r2SCAN+rVV10 predicts that the band of the wag of NH2 bonded to Hf and Si (the 3rd highest in wavenumber of 3 such; one mode per cell) at the reacting site after the step N-HfCl3* + N2H4 → N-HfCl2(NHNH2)* + HCl (earlier: HfCl4 binds at N-H and loses Cl as HCl) on β-Si₃N₄(0001) with NH₂ and NH coverages of 6.0 and 6.0 nm⁻² (computational cell 1.5 nm² in area) (remark: the product may have lower forms; less sure, as it couples to atoms that were held) has a fraction of the band's vibrational character from the assigned motion of 66 %.

DFT (PBEsol) predicts that Mg at the coherent interface of Ir(111) with Ru(0001) (one solute atom per 0.77 nm², matched at 1:1 surface cells, rotated by 0°, Ru strained by 0.5% and 0.5%) (remark: not checked against measurements; an idealized interface, with no sites tried inside the Ru) has a segregation energy at the preferred site with respect to the substitutional position in bulk Ir (negative = exothermic) of 0.02 eV.

harmonic transition-state theory on rev-vdW-DF2 gives the reaction HCOOH* → HCOO* + H* on Mo(321) precovered with 1.8 acac per nm² (1.67 nm² cell, acac: acetylacetonate) (remark: this method missed its lab check on clean surfaces' barriers; the layer has a lower arrangement that the search missed; any barrier to entering the layer is left out) a log10 of the reactive sticking coefficient at 300 °C, neglecting site blocking by the layer of 0.0.

r2SCAN meta-GGA gives a regular Si-Si bond with added Cl near the interface of SiO2 on Si0.75Ge0.25(001) strained to Si (1.6 Å into the Si0.75Ge0.25 from interface 1) (remark: one site in one model; one charge is only metastable; the passivant doesn't stay bonded at the defect; the defect moves or rebonds away from this site; its depth differs with its charge; the same calculation in HSE06 missed its lab check) a thermodynamic charge-state transition energy (+1/0) from the valence band top of Si₀.₇₅Ge₀.₂₅ of -0.19 eV.

DD-RSH-CAM predicts that F incorporated on the As sublattice (FAs) in ordered Ga₀.₈₇₅Al₀.₁₂₅As (F-43m, cubic) (ordered alloy, 16e site, first shell of 1 Al and 3 Ga atoms, mean neighbour distance 2.45 Å) has a shortest F–Al bond length, q = +2 of 1.72 Å, a Δr(F) from the lattice site, q = +2 of 0.63 Å, a shortest F–Al bond length, q = 0 of 1.76 Å and a Δr(F) from the lattice site, q = 0 of 1.21 Å.

HSE06 ΔSCF on r2SCAN+rVV10 geometries predicts that a Ga atom (bonded to 3 C, and to N of the surface) of intact adsorbed GaMe3 on AlN(10-10) with coadsorbed NH₂ and H, one on each first-layer Al and N atom, respectively (coverage = 1.08/nm2) (remark: its lab check passed, but had no case like this; its calibration, in a metal, may not carry over) has a BE(Ga 2p3/2) relative to E_vac of the surface prior to adsorption (single-line experimental calibration) of 1120.22 eV.

rev-vdW-DF2 predicts that the reaction acac* + HCOOH* → Hacac* + HCOO* on Rh(100) (Hacac: acetylacetone (enol), acac: acetylacetonate) has a d(O–H) at the transition state for the bond being cleaved of 1.21 Å, an O···H distance in the TS geometry (bond making) of 1.22 Å, a ν_imag of the transition state (magnitude, slab frozen) of 522 cm-1, a net QTAIM charge on the adsorbate in the transition state of -0.84 e and a zero-point vibrational energy correction to the forward reaction barrier of -0.07 eV.

HSE06 on r2SCAN geometries gives an O atom (bonded to 1 In, 1 Ga and 1 Zn at 1.90 to 2.10 Å) in amorphous In-Ga-Zn oxide (In:Ga:Zn = 1:4:1) (defect-free, quenched sample 8) (remark: such values missed their lab check; a learned potential made the glass) a ¹⁷O NMR quadrupolar coupling parameter C_Q of 5.45 MHz.

r2SCAN meta-GGA predicts that an O atom (bonded to 3 Ga; 2.82 Å from the defect) at an O vacancy (charge +2; the missing O was bonded to 3 Ga; nearest metals Ga at 2.0 Å, Ga at 2.0 Å, Ga at 2.3 Å, Ga at 2.8 Å and Ga at 3.0 Å) in a-In-Ga-O (cation ratio In:Ga = 1:5) (remark: not checked against measurements; a learned potential made the glass; without the cell's charged background, about 0.2 eV higher per unit of positive charge; with the core hole its sign may differ) has an initial-state O 1s core-level binding energy shift relative to the O average in the defect-free film of 0.22 eV and an O 1s binding energy shift in the initial-state approximation, relative to the same atom without the defect of 0.43 eV.

r2SCAN on HSE06 geometries gives Na on Al's site in alpha-Al2O3 (R-3c) (charge 0, spin 1, about C1 symmetry, nucleus: Na with 6 O at 2.04 to 2.24 Å, part of the defect, 2.1 Å from the atom with the most spin) (remark: the isotropic part lacks core polarization) an isotropic hyperfine constant A_iso of ²³Na of -1.96 MHz and a ²³Na axial hyperfine parameter b (with A∥ = a + 2b) of -3.36 MHz.

B2GP-PLYP-D3(BJ)//ωB97X-D3(BJ) gives the gas-phase dissociative electron attachment e⁻ + Mg(OH)(Me-amd) → Mg(OH)⁻ + Me-amd (Me-amd: N,N'-dimethylacetamidinato) (remark: not checked against measurements) a minimum energy thermochemically required for the reaction at 0 K of 3.38 eV.

HSE06 on r2SCAN geometries gives a Ga atom (bonded to 5 O; to 4 O without the defect; 3.79 Å from the defect) at an O vacancy holding one H (charge +1; as H on metal; the missing O was bonded to 1 Ga and 3 Zn; nearest metals Ga at 1.8 Å, Zn at 2.0 Å, Zn at 2.5 Å, Zn at 2.7 Å and Ga at 3.2 Å) in amorphous Ga-Zn oxide (Ga:Zn = 1:5) (remark: such values missed their lab check; a learned potential made the glass; the sign means little, as η is near 1) a nuclear quadrupole coupling constant C_Q of ⁷¹Ga of 8.5 MHz.

r2SCAN+rVV10//rev-vdW-DF2 gives the reaction Hf(HCl)Cp(NH)Cl* → HfCp(NH)Cl* + HCl* on Hf/N-terminated HfN(100) (remark: the same calculation in rev-vdW-DF2 missed its lab check; only an estimate, as no saddle converged; a reactant or product has no intact minimum) an activation energy from the adsorbed reactant of 0.19 eV.

r2SCAN meta-GGA gives an In atom (bonded to 5 O and 1 H; to 6 O without the defect; 2.19 Å from the defect) at an O vacancy holding one H (charge +1; as H on metal; the missing O was bonded to 3 In; nearest metals In at 2.1 Å, In at 2.3 Å, In at 2.5 Å, In at 3.1 Å and In at 3.2 Å) in amorphous oxide with a metal composition of In:Ga:Zn = 4:1:1 (remark: such values missed their lab check, which had only other elements; a learned potential made the glass) a quadrupole coupling constant C_Q of ¹¹⁵In of -392 MHz and a quadrupolar asymmetry parameter ηQ of 0.35.

LAK with a full core hole on r2SCAN geometries predicts that an O atom (neighbours Ga at 1.81 Å (which has 4 O), In at 2.12 Å (6 O), In at 2.15 Å (6 O); 1.58 Å from the defect) at an O vacancy (charge +2; the missing O was bonded to 3 In and 1 Ga; nearest metals In at 2.0 Å, Ga at 2.2 Å, In at 2.4 Å, In at 2.8 Å and Zn at 3.5 Å) in reduced-density amorphous InGaZnO₄ (ρ = 4.75 g cm⁻³) (1 eV broadening, energies calibrated against the measured ZnO peak) (remark: not checked against measurements; a learned potential made the glass) has an O K-edge XAS peak cross-section (1st of 3 peaks) of 0.94 Mb, an absolute height of the 2nd of 3 peaks in the oxygen K-edge absorption spectrum of 0.65 Mb and an absolute height of the 3rd of 3 oxygen K-edge absorption peaks of 0.50 Mb.

r2SCAN meta-GGA gives a Zn atom (bonded to 5 O; 3.46 Å from the defect) at an O vacancy (charge 0; the missing O was bonded to 1 In and 2 Ga; nearest metals Ga at 1.7 Å, Ga at 1.8 Å, In at 2.6 Å, In at 3.2 Å and Zn at 3.5 Å) in amorphous oxide with a metal composition of In:Ga:Zn = 2:3:1 (remark: not checked against measurements; a learned potential made the glass; with the core hole its sign may differ) an initial-state Zn 1s core-level binding energy shift relative to the Zn average in the defect-free film of 0.18 eV and a Zn 1s binding energy shift in the initial-state approximation, relative to the same atom without the defect of 0.06 eV.

HSE06 on r2SCAN geometries gives a Ga atom (bonded to 5 O; 3.27 Å from the defect) at an O vacancy (charge +2; the missing O was bonded to 3 Ga; nearest metals Ga at 1.7 Å, Ga at 2.0 Å, Ga at 2.8 Å, Ga at 3.3 Å and Ga at 3.3 Å) in non-crystalline Ga₂O₃ (remark: such values missed their lab check; a learned potential made the glass; includes a lasting rearrangement of the glass) a nuclear quadrupole coupling constant C_Q of ⁷¹Ga of 23.2 MHz.

DD-PBE0 on HSE06 geometries predicts that a F–Zn defect pair (FN–ZnGa) in wurtzite GaN (charge 0, spin 1/2, about C1 symmetry, nucleus: N with 4 Ga at 1.94 to 1.96 Å, 1.96 Å from the atom with the most spin, the higher in isotropic coupling's size of 2 such) (remark: this charge is never the stable one) has a ¹⁴N isotropic hyperfine coupling constant of 29.2 MHz, a ¹⁴N dipolar HFCC A_dip (A∥ = A_iso + 2A_dip) of 2.85 MHz, a ¹⁴N NQCC of -0.09 MHz and a Voronoi atomic spin population ρ of 0.065 electrons.

HSE06 hybrid DFT predicts that a regular Ge-Ge bond near the GeO₂/Ge(001) interface with an F atom added (located in Ge, interface 1 at a distance of 1.1 Å) (remark: one site in one model) has a M_tot (spin) for charge state -1 of 0.00 μB, a d(F–Ge), shortest bond of the F atom, q = -1 of 1.849 Å and a Q(F) from IAO analysis, charge state -1 of -0.59 e.

harmonic transition-state theory on RPBE//rev-vdW-DF2 gives the reaction Ir(C2H4)2(acac)* → Ir(C2H4)2* + acac* on Ir(211) precovered with 2.2 Si per nm² (1.82 nm² cell, acac: acetylacetonate) (remark: may be too fast, as any rise to the separated fragments isn't counted) a reactive sticking coefficient at 300 °C (log10) of -1.5.

r2SCAN meta-GGA gives an unsupported nanowire of diameter 1.15 nm with its axis along [100], made of PtAl₂ (Fm-3m, cubic) (modeled as a periodic Al₂₄Pt₁₂ cell of 36 atoms) (remark: partly reconstructed from the ideal cut) a DOS at EF of 0.261 states/(eV atom).

DFT (PBEsol) predicts that the band of the symmetric C-H stretch of CH3 bonded to C (mixed with the symmetric C-H stretch of CH2 bonded to C and N; 2 modes per cell) at the reacting site after the step O-H* + SiMe3(NEt2) → O-SiMe2(NEt2)* + CH4 on OH-terminated α-cristobalite SiO₂(101) with 4.9 single Si-OH groups per nm² (computational cell 1.6 nm² in area) (remark: not checked against measurements; the product may have lower forms; rough, from few k-points) has an IR intensity per cell summed over both in-plane directions of 5.9 km/mol.

r2SCAN meta-GGA gives cleavage on the (110) plane of BAs (F-43m) (cut between atomic planes 1.69 Å apart, with B and As outermost on both sides) (remark: on a k-mesh that may miss the band edges) a theoretical band-gap energy at an unrelaxed cleavage opening of 0.15 Å of 1.31 eV, a theoretical band-gap energy at an unrelaxed cleavage opening of 0.3 Å of 1.24 eV, a theoretical band-gap energy at an unrelaxed cleavage opening of 0.45 Å of 1.15 eV, a theoretical band-gap energy at an unrelaxed cleavage opening of 0.6 Å of 0.99 eV, a theoretical band-gap energy at an unrelaxed cleavage opening of 0.8 Å of 0.68 eV and a theoretical band-gap energy at an unrelaxed cleavage opening of 1.05 Å of 0.31 eV.

DLPNO-CCSD(T)/CBS//B3LYP-D4 plus ωB97M-V/SMD solvation gives the aqueous oxidation of the Si-H bond of Si(SiH₃)F₂-H (a cluster model of silicon) by H₂O₂ with HCl (3 extra explicit H2O, preassociated etchant at 1 mol/L, multistep oxidation) (remark: this method missed its lab check; in ωB97M-V/SMD it lies below a neighboring minimum, so is no barrier from that side) a Gibbs free energy difference ΔG at 25 °C of transition state 1 (Si-O formation accompanied by H transfer) with respect to the sum of the isolated reactants of 54.0 kJ/mol.